formula  symmetry  functional  result
Sc3ZnN  Cmmm  DFT-r2SCAN  Sc-3d N(EF) per eV per Sc atom 0.54; Zn-3d N(EF) per eV per Zn atom 0.008; N-2p N(EF) per eV per N atom 0.016
ordered AuIn0.5Al0.5Se2  I-4  r2SCAN+rVV10  solar absorptance αs (opaque) 70 %; luminous transmittance T_lum for a 10 nm thin film 49 %; hyperbolic bandwidth 0.00 eV; mean interband ε″ (800–2500 nm) 2.8
YHfIn6  P4/mmm  DFT-r2SCAN  reflectance at 450 nm 62 %; reflectance at 550 nm 66 %; reflectance at 633 nm 65 %; reflectance at 650 nm 65 %
CaLaAg2  P4/mmm  DFT-r2SCAN  abs(CQ) for La 34.4 MHz; La NQR frequency ν_NQR (highest line) 7.36 MHz; Vzz at the Ag nucleus -1.62 ×10²¹ V/m²; electric field gradient asymmetry η at the silver nucleus 0.55
Rb(NH3)2I  C2/c  r2SCAN+rVV10 shifted to the HSE06 gap  E_onset (direct absorption, α = 1/μm) 4.84 eV; theoretical optical absorption onset relative to Eg 0.07 eV; E_onset (direct absorption, α = 10/μm) 5.60 eV; direct contribution to the absorption coefficient at 589 nm 0.00 per μm; ideal PCE at 0.5 μm absorber thickness (direct transitions only) 0.0 %
C26H32N2NiO2S4  P-1  r2SCAN+rVV10  E above hull 169 meV atom⁻¹; atomization energy per atom 4.70 eV/atom; density ρ 1.54 g/cm3
Cs2In2Bi2O  C2/m  r2SCAN+rVV10  splitting of the top two valence bands 0.00 eV
Sr3La4O9  R3  DFT-r2SCAN  minimum La–O interatomic distance 2.30 Å; minimum Sr–O interatomic distance 2.44 Å
Y3Ag4MnS8  C2/m  DFT-r2SCAN  occupied S 3p band centre relative to the VBM -2.83 eV
Sc3Mn2Co7  R-3m  DFT-r2SCAN  ΔHf -0.22 eV/atom
Au2ZnGa2  P63/mmc  DFT-r2SCAN  Au-5d N(EF) per eV per Au atom 0.082; Zn-3d N(EF) per eV per Zn atom 0.008; Ga-4s N(EF) per eV per Ga atom 0.094; Ga-4p N(EF) per eV per Ga atom 0.41
Rb2NpF8  I4/mmm  DFT-r2SCAN  B0 18 GPa